| Formula | Symmetry | Case | Method | Remark | Result | measured |
|---|---|---|---|---|---|---|
| TiPdSi2 | P21/m, no. 11 | (010) face, 7.0 Å film | vdW-DF-cx | - | work function 4.39 eV | - |
| MnP-type NiSi | Pnma | (001) surface, 5.6 Å film | DFT-PBE | - | work function 4.34 eV | NiSi (Pnma): work function 4.82 eV |
| GeSc2SeTe3 | Imm2, no. 44 | (100) face, 5.7 Å film | PW91 | - | electron affinity 4.13 eV | - |
| Ti2SeS | Imm2, no. 44 | (100) face, 4.9 Å film | rVV10 | - | density of states within about 0.2 eV of the Fermi level 0.890 states/eV per atom | - |
| Cd3Hg3SSe5 | P3m1, no. 156 | neutral S-on-Se antisite (SSe) (site 1 of 5), 36-atom cell, from the pure elements | DFT (r2SCAN) | - | formation energy 0.05 eV | - |
| Ru5Pt | P-6m2, no. 187 | neutral Ru monovacancy (VRu) (site 1 of 3), under +1.5% of biaxial strain in the (0001) plane, 24-atom cell, Ru-rich | r²SCAN+SOC | doubtful: it includes the strain energy of another functional's geometry | formation energy 2.44 eV | - |
| NiCu5 | - | (010) film, about 11 Å thick, with Fe for the outermost Cu | optB88-vdW | - | work function 4.43 eV | - |
| Ga3AsSb2 | P3m1 | S substituting for Sb (site 1 of 2), under +3% of biaxial strain in the (0001) plane ({111} on the underlying cubic axes), 1 in 8 | DFT (r2SCAN) | doubtful | density of states within about 0.4 eV of the Fermi level 0.114 states/eV per atom | - |
| AlGa3NAs3 | Cm, no. 8 | - | DFT-PBE | doubtful: the gap is so narrow that the bands may be inverted | hole mass (harmonic mean over directions) 0.113 m_e | - |
| Pd3Ni | C2/c, no. 15 | - | MACE-MPA-0 (machine-learned potential) | - | lowest optical phonon at the zone centre (negative if imaginary) 74.55 cm⁻¹ | - |
| 1T-PtS2 | P-3m1, no. 164 | nanosheet, 1 layer | rev-vdW-DF2 | - | mean distance to the nearest neighbour 2.397 Å; height between the outermost atoms 2.496 Å; lattice constant a 3.544 Å | - |
| TiGeO4 | Cmmm, no. 65 | (010) face, 6.4 Å film | r²SCAN+rVV10 | - | ionization energy 8.23 eV | - |
| HfTi3N4 | C2/m, no. 12 | O-on-N substitution (ON) (next to 2 Hf and 4 Ti), 12.5% O | DFT (LDA) | - | density of states within about 0.4 eV of the Fermi level 0.376 states/eV per atom | - |
| GeI2 | - | neutral I monovacancy (VI) in a sheet, 36-atom cell | HSEsol | - | electron affinity 4.28 eV | - |
| TaNbC | P3m1, no. 156 | - | DFT (r2SCAN) | - | lattice constant a 3.123 Å; lattice constant c 4.964 Å | - |
| Ba2Ag2CS | P-6m2, no. 187 | (11-20) face, 6.4 Å film | DFT-PBEsol | - | density of states within about 0.2 eV of the Fermi level 0.597 states/eV per atom | - |
| GeSb2STe3 | R3m, no. 160 | P-on-S substitution (PS), 1 in 4 | DFT (LDA) | - | theoretical gap between filled and empty levels 0.000 eV | - |
| InAlNSb | P3m1, no. 156 | (11-20) face, 5.9 Å film | r²SCAN+SOC | - | ionization energy 4.86 eV | - |
| tetragonal HfO2 | - | (100) face, 7.2 Å film | DFT-PBE | - | electron affinity 2.09 eV | HfO2 (phase not stated): electron affinity 2.7 eV |
| AgCuIn4 | I422, no. 97 | Mg-on-Ag substitution (MgAg), 1 in 4 | DFT-PBEsol | - | density of states within about 0.4 eV of the Fermi level 0.384 states/eV per atom | - |
| TaV2 | I41/amd, no. 141 | Hf-on-vanadium substitution (Hf_V), under -1.5% of biaxial strain in the (001) plane, 6.25% Hf | DFT-PBEsol | doubtful: the average over energy may be far from the value at the Fermi level itself, and can even change the other way | density of states within about 0.4 eV of the Fermi level 1.015 states/eV per atom | - |
| WMoTe4 | - | nanosheet | DFT-PBEsol | - | electron affinity 3.67 eV | - |
| K2Ag8Te3Se3 | Pmm2, no. 25 | - | DFT (r2SCAN) | doubtful: it includes the strain energy of another functional's geometry | formation energy -0.36 eV/atom | - |
| Sr2CrReO6 | Fm-3m | - | DFT-PBE | doubtful | volume 12.1 Å³/atom | - |